Simulation summary

Within SCAN, Zn3Y intermetallic (space group Pm-3m) is found to have a N(E) within ~0.2 eV of E_F of 0.766 states/eV per atom and an avg. Fermi velocity v_F of 5.366 10⁵ m/s. Within HISS, PtCu2Al (space group Pmm2) is found to have a N(E) within ~0.2 eV of E_F of 0.252 states/eV per atom and an avg. Fermi velocity v_F of 9.782 10⁵ m/s. SrZn2CdGa intermetallic (space group I4mm) was studied in r²SCAN, where its N(E) within ~0.2 eV of E_F equals 0.412 states/eV per atom, its directionally averaged bare plasma frequency equals 5.672 eV, its bare in-plane plasma frequency ω_p,ab equals 5.522 eV, its ħω_p,c equals 5.961 eV, its bulk resistivity × MFP, directional mean equals 12.94 10⁻¹⁶ Ω m² and its in-plane ρ_0 × λ (⊥ c) equals 12.50 10⁻¹⁶ Ω m². Within LDA, Nb2W2CN3 (space group Pm) is found to have a N(E) within ~0.2 eV of E_F of 0.258 states/eV per atom. the scandium hafnium ruthenium silicide Sc2HfRu3Si3 (space group Amm2) was studied in LAK, where its N(E) within ~0.2 eV of E_F equals 0.324 states/eV per atom. EuGe2-type barium disilicide was studied in HSE06, where its N(E) within ~0.2 eV of E_F equals 0.203 states/eV per atom and its avg. Fermi velocity v_F equals 6.091 10⁵ m/s. CdPbAsSb (space group Cc) was studied in r²SCAN+rVV10, where its N(E) within ~0.2 eV of E_F equals 0.062 states/eV per atom. Within LDA, TiFe2Co2Au intermetallic (space group Imm2) (remark: doubtful) is found to have a N(E) within ~0.2 eV of E_F of 0.853 states/eV per atom, a spin polarisation of the electronic states near the Fermi level of -40.30 % and a largest local spin magnetic moment μ_spin of 2.191 μB. Within HISS, WPd4 (space group I4/m) (on the lattice of WNi4) is found to have a N(E) within ~0.2 eV of E_F of 0.448 states/eV per atom. AuAl6Si2 (space group P-62m) was studied in HSE06 (remark: doubtful), where its N(E) within ~0.2 eV of E_F equals 0.286 states/eV per atom. IrRh2 intermetallic (space group P-3m1) was studied in HSE06, where its N(E) within ~0.2 eV of E_F equals 0.865 states/eV per atom and its avg. Fermi velocity v_F equals 6.870 10⁵ m/s. Within PBEsol, HfZr2Cu intermetallic (space group P4/mmm) is found to have a N(E) within ~0.2 eV of E_F of 0.793 states/eV per atom and an avg. Fermi velocity v_F of 2.930 10⁵ m/s. Within HSE06, ZrV2CN2 (space group Imm2) (on the lattice of ZrNb2CN2) is found to have a N(E) within ~0.2 eV of E_F of 0.504 states/eV per atom. VPdAl2 intermetallic (space group P4/mmm) was studied in vdW-DF2, where its N(E) within ~0.2 eV of E_F equals 0.786 states/eV per atom, its avg. Fermi velocity v_F equals 2.896 10⁵ m/s, its directionally averaged bare plasma frequency equals 3.800 eV, its bare in-plane plasma frequency ω_p,ab equals 3.698 eV, its ħω_p,c equals 3.996 eV and its bulk resistivity × MFP, directional mean equals 11.96 10⁻¹⁶ Ω m². Zr4B2TeSe (space group P-6m2) was studied in WC, where its N(E) within ~0.2 eV of E_F equals 0.512 states/eV per atom. EuCu2Sn2 intermetallic (space group C2/m) (using the CaCu2Sn2 cell parameters) was studied in r²SCAN+SOC (remark: doubtful), where its N(E) within ~0.2 eV of E_F equals 1.066 states/eV per atom.